First-principles data

[RPA@PBEsol] VNi2Pd (P4/mmm) (remark: doubtful: it includes the strain energy of another functional's geometry): mixing energy relative to VPd3 and VNi3 in the Pm-3m structure = 69.82 meV per atom